Q: What does DFT-r2SCAN give for LiB₂PN₄ in I4̄2m?
A: The theoretical density is 3.36 g/cm^3, the decomposition energy (negative if stable) is 325 meV per atom and the energy of cohesion is 5.41 eV/atom.

Task: estimate the DFT-r2SCAN result for Ba₂WRe₂O₁₂ in P1̄.
Answer: theoretical density 5.49 g/cm^3, decomposition energy (negative if stable) 27 meV per atom and energy of cohesion 6.01 eV/atom

Q: What does DFT-r2SCAN give for ZrNi4Sn in F-43m?
A: The theoretical density is 9.11 g/cm^3, the decomposition energy (negative if stable) is 29 meV per atom, the energy of cohesion is 4.95 eV/atom and the density of states at the Fermi level is 0.82 per eV per atom.

Task: estimate the r2SCAN+rVV10 result for C₃H₁₀PO₃N in P2₁.
Answer: theoretical density 1.57 g/cm^3, decomposition energy (negative if stable) 69 meV per atom and energy of cohesion 4.23 eV/atom

Task: estimate the DFT-r2SCAN result for ZrOsIrAl in F4̄3m.
Answer: theoretical density 13.29 g/cm^3, decomposition energy (negative if stable) 17 meV per atom and energy of cohesion 6.95 eV/atom

Q: What does DFT-r2SCAN give for MgSiTeO₆ in P312?
A: The theoretical density is 4.96 g/cm^3, the decomposition energy (negative if stable) is 52 meV per atom and the energy of cohesion is 4.99 eV/atom.

Q: What does DFT-r2SCAN give for cubic Laves phase LaAl2 in Fd-3m?
A: The theoretical density is 4.76 g/cm^3, the decomposition energy (negative if stable) is -66 meV per atom, the energy of cohesion is 4.25 eV/atom and the density of states at the Fermi level is 0.62 per eV per atom.
In experiments on LaAl2 (Fd-3m), the density is 4.74 g/cm³ (X-ray density).

Task: estimate the DFT-HSE06 result for Sc7ZrV7O29(CO3) in Cm.
Answer: theoretical density 3.85 g/cm^3 and decomposition energy (negative if stable) 23 meV per atom